DFT results

ordered Sn0.25Ge1.75Te (Cm) | HSE12s+SOC | calculated energy band gap 0.00 eV
ordered In0.5Ga0.5Se (Pmma), Pb replacing In, 1 in 8 | B1WC (remark: doubtful) | total spin moment per cell 0.500 μ_B | maximum site-projected spin moment 0.071 μ_B
Nb1 S8 Sn3 (P3m1), I replacing S (site 3 of 8), 1 in 24 | r2SCAN+SOC (remark: doubtful: it includes the strain energy of another functional's geometry) | substitutional energy 0.88 eV
L10 FeNi(110) slab (P4/mmm), 8.7 Å film | PBEsol | E_vac − EF 4.70 eV
As2 Ga1 Ni7 (I4/mmm), P replacing As, 1 in 10 | rev-vdW-DF2 (remark: doubtful: it includes the strain energy of another functional's geometry) | substitutional energy -0.95 eV
Al3 Co1 Sc3 Sn2(10-10) slab (P-62m), 12.0 Å film | LDA (remark: doubtful: it includes the strain energy of another functional's geometry) | γ_surf 1.29 J/m²
Pd4 Sb4 Ti1 Zr2 (I-42m) | SCAN (remark: doubtful: it includes the strain energy of another functional's geometry) | energy relative to the composition-weighted average of Zr3Pd4Sb4 and Ti3Pd4Sb4 in their I-42m forms 6.975 meV atom⁻¹
PdIn2 (Fddd), (010) surface, 4.9 Å film | BEEF-vdW (remark: doubtful: it includes the strain energy of another functional's geometry) | γ_surf 0.70 J/m²